* Ca2Mg3Ni2 (space group C2/m): DFT-r2SCAN average Bader charge of Ca 1.26 e, average Bader charge of Mg 1.02 e, average Bader charge of Ni -2.80 e